We ran r²SCAN+rVV10 on a C atom (in C5H7O2, which has no bond to the surface; bonded to 3 H and C; one of 2 alike) of reacted acetylacetone (enol) (split into C5H7O2 (with no bond to the surface) and H (on N)) on β-Si₃N₄(10-10) (4.5 NH₂/nm², 4.5 NH/nm²) (adsorption density 0.76 nm⁻²) (remark: other products may be lower) and found that its bond length C-H is 1.09 Å, its bond length C-C is 1.52 Å and its height above the adsorbate-free surface's top heavy atom is 1.6 Å.

When the Hᵢ–C(As) complex in CuAu-type GaInAs₂ (alternating In and Ga (001) layers (actual alloy largely disordered), q = 0, point group Cs) is calculated with RPBE at r²SCAN's lattice (remark: the structure may be metastable in r2SCAN), the bond length C-H (at the defect, 64-site cell, one k-point) is 1.111 Å.

We ran r²SCAN+rVV10 on a C atom (in a molecule with no bond to the surface; bonded to 3 H and Si; one of 3 alike) of intact adsorbed trimethyl(pyrrolidino)silane on Ru(0001), with a full layer of H in fcc hollows (coverage 0.99 per nm²) and found that its bond length C-H is 1.09 Å, its bond length C-Si is 1.86 Å and its height above the adsorbate-free surface's top heavy atom is 4.1 Å.

When a C atom (in a molecule with no bond to the surface; bonded to 2 H, C and As; one of 3 alike) of intact adsorbed AsEt3 on (101)-oriented α-cristobalite SiO₂ with a single-silanol surface concentration of 4.9 × 10¹⁴ cm⁻² (adsorption density 0.61 nm⁻²) is calculated with r²SCAN+rVV10, the bond length C-H is 1.09 Å, the bond length C-C is 1.52 Å, the bond length C-As is 1.97 Å and the height above the adsorbate-free surface's top heavy atom is 2.8 Å.

We ran r²SCAN+rVV10 on a C atom (in C5H8N2; bonded to 3 H and N; one of 2 alike) of reacted 1,3-dimethylimidazol-2-ylidene (turned into C5H8N2O (with O from the slab, with no bond to the surface)) on bare Cu2O(111) (coverage 0.81 per nm²) (remark: another termination may be more stable; the surface is metastable, as it has a lower form; includes a rearrangement of the slab; other products may be lower) and found that its bond length C-H is 1.09 Å, its bond length C-N is 1.45 Å and its height above the adsorbate-free surface's top heavy atom is 2.2 Å.

We ran r²SCAN+rVV10 on a C atom (in C2H5Al; bonded to 3 H and C) of reacted AlEt3 (split into C2H5Al (on Pd) and 2 × C2H5 (on Pd)) on bare Pd(111) (coverage 0.95 per nm²) (remark: other products may be lower) and found that its bond length C-H is 1.09 Å, its bond length C-C is 1.54 Å and its height above the adsorbate-free surface's top heavy atom is 4.0 Å.

When a C atom (in C5H5Ru; bonded to H, 2 C and Ru; one of 5 alike) of the adsorbed product of the step RuCp2 → Ru(C5H5)* + C5H5* on adsorbate-free Ta(110) (adsorption density 0.81 nm⁻²) is calculated with r²SCAN+rVV10 (remark: the product may have lower forms), the bond length C-H is 1.08 Å, the shortest bond length C-C is 1.42 Å, the longest bond length C-C is 1.43 Å, the bond length C-Ru is 2.31 Å and the height above the adsorbate-free surface's top heavy atom is 3.8 Å.

When a C atom (bonded to 3 H and C) of intact adsorbed HexSH on anatase TiO₂(001) hydroxylated to 4.7 terminal OH groups/nm² (adsorption density 0.78 nm⁻²) is calculated with r²SCAN+rVV10 (remark: the real surface's full reconstruction is left out), the bond length C-H is 1.09 Å, the bond length C-C is 1.52 Å and the height above the adsorbate-free surface's top heavy atom is 2.2 Å.

We ran r²SCAN+rVV10 on a C atom (in CH3; bonded to 3 H, and to 3 Cu of the surface) of the adsorbed product of the step AlMe3 → AlMe2* + Me* on bare Cu(111) (coverage 1.14 per nm²) (remark: the product may have lower forms) and found that its bond length C-H is 1.10 Å, its shortest bond length C-Cu (to the surface) is 2.17 Å, its longest bond length C-Cu (to the surface) is 2.22 Å and its height above the adsorbate-free surface's top heavy atom is 1.7 Å.

We ran r²SCAN+rVV10 on a C atom (in C3H9Si; bonded to 3 H and Si; one of 3 alike) of the adsorbed product of the step SiMe3(NMe2) → SiMe3* + NMe2* on bare InAs(110) (coverage 0.64 per nm²) (remark: the product may have lower forms) and found that its bond length C-H is 1.09 Å, its bond length C-Si is 1.87 Å and its height above the adsorbate-free surface's top heavy atom is 2.1 Å.

We ran r²SCAN+rVV10 on a C atom (bonded to 3 H and N) of intact adsorbed MeNH2 on pristine (0001) facet of α-phase Al₂O₃ (adsorption density 0.73 nm⁻²) and found that its bond length C-H is 1.09 Å, its bond length C-N is 1.49 Å and its height above the adsorbate-free surface's top heavy atom is 2.8 Å.

When a C atom (bonded to 3 H and N) of intact adsorbed MeNH2 on Ir(111) with one fcc-bound O atom per four top-layer Ir atoms (2×2 periodicity) (adsorption density 0.98 nm⁻²) is calculated with r²SCAN+rVV10, the bond length C-H is 1.09 Å, the bond length C-N is 1.48 Å and the height above the adsorbate-free surface's top heavy atom is 1.9 Å.

We ran r²SCAN+rVV10 on a C atom (bonded to 3 H and C; one of 2 alike) of intact adsorbed AlMe2(OiPr) on OH-covered 4H-SiC (0001) face (one OH per topmost silicon atom) (adsorption density 1.02 nm⁻²) (remark: an idealized termination) and found that its bond length C-H is 1.09 Å, its bond length C-C is 1.52 Å and its height above the adsorbate-free surface's top heavy atom is 3.0 Å.

When a C atom (bonded to H and 2 C, and to Ga of the surface) of intact adsorbed acetylacetone (enol) on clean (10-10) surface of GaN (adsorption density 1.01 nm⁻²) is calculated with r²SCAN+rVV10 (remark: at best metastable, as a reacted form is lower), the bond length C-H is 1.09 Å, the shortest bond length C-C is 1.42 Å, the longest bond length C-C is 1.58 Å, the bond length C-Ga (to the surface) is 2.08 Å and the height above the adsorbate-free surface's top heavy atom is 1.9 Å.

When a C atom (in C14H20HfO; bonded to H and 2 C, and to 2 Mo of the surface; one of 3 alike) of reacted Hf(MeCp)2Me(OMe) (rearranged) on adsorbate-free Mo(110) (adsorption density 0.65 nm⁻²) is calculated with r²SCAN+rVV10 (remark: other products may be lower), the bond length C-H is 1.09 Å, the shortest bond length C-C is 1.47 Å, the longest bond length C-C is 1.49 Å, the shortest bond length C-Mo (to the surface) is 2.35 Å, the longest bond length C-Mo (to the surface) is 2.48 Å and the height above the adsorbate-free surface's top heavy atom is 2.1 Å.

We ran r²SCAN+rVV10 on a C atom (in C3H8AlO2; bonded to H, O and 2 C) of the adsorbed product of the step O-AlMe(OiPr)* + H2O → O-Al(OH)(OiPr)* + CH4 (earlier: AlMe2(OiPr) monomer binds at O-H and loses Me as CH4) on Ta₂O₅ (amorphous, 4.7 surface OH per nm²) (adsorption density 0.79 nm⁻²) (remark: one small patch, and a learned potential made the glass; the surface is metastable, as it has a lower form; the product may have lower forms) and found that its bond length C-H is 1.10 Å, its bond length C-O is 1.43 Å, its bond length C-C is 1.52 Å and its height above the adsorbate-free surface's top heavy atom is 1.7 Å.

When a C atom (in C9H21O3Ti; bonded to H, O and 2 C; one of 3 alike) of the adsorbed product of the step O-H* + Ti(OiPr)4 → O-Ti(OiPr)3* + iPrOH on hydroxyl-covered m-HfO₂(-111) with terminal OH at 2.3/nm², bridging OH at 2.3/nm² and H₂O at 2.3/nm² (adsorption density 0.76 nm⁻²) is calculated with r²SCAN+rVV10 (remark: the product may have lower forms), the bond length C-H is 1.10 Å, the bond length C-O is 1.42 Å, the bond length C-C is 1.52 Å and the height above the adsorbate-free surface's top heavy atom is 1.6 Å.

We ran r²SCAN+rVV10 on a C atom (bonded to 3 H and Si; one of 2 alike) of intact adsorbed SiMe2(NMe2)2 on clean (110) surface of GaAs (adsorption density 0.74 nm⁻²) and found that its bond length C-H is 1.09 Å, its bond length C-Si is 1.86 Å and its height above the adsorbate-free surface's top heavy atom is 3.4 Å.

When a C atom (in C2H6In; bonded to 3 H and In) of reacted InMe3 (split into C2H6In (on Al and F) and CH3 (on Al)) on AlN(0001) with 3/4 ML of F (1 ML = one per top-layer Al atom) (adsorption density 1.00 nm⁻²) is calculated with r²SCAN+rVV10 (remark: the slab has an unscreened polarization field; other products may be lower), the bond length C-H is 1.09 Å, the bond length C-In is 2.10 Å and the height above the adsorbate-free surface's top heavy atom is 2.9 Å.

We ran r²SCAN+rVV10 on a C atom (in C5H16NSi, which has no bond to the surface; bonded to 3 H and N; one of 2 alike) of reacted SiMe3(NMe2) (turned into C5H16NSi (with H from the slab, with no bond to the surface)) on zinc-blende ZnS(110) with as many H₂S as top-layer Zn, one in three dissociated to SH and H (adsorption density 0.82 nm⁻²) (remark: the surface is metastable, as it has a lower form; other products may be lower) and found that its bond length C-H is 1.09 Å, its bond length C-N is 1.49 Å and its height above the adsorbate-free surface's top heavy atom is 1.9 Å.

When a C atom (in C2H3O2; bonded to 3 H and C) of reacted acetic acid (split into C2H3O2 (on Y) and H (on O)) on fluorinated bixbyite Y2O3(111), with 3.1 bridging F per nm² (coverage 0.52 per nm²) is calculated with r²SCAN+rVV10 (remark: other products may be lower), the bond length C-H is 1.09 Å, the bond length C-C is 1.50 Å and the height above the adsorbate-free surface's top heavy atom is 2.5 Å.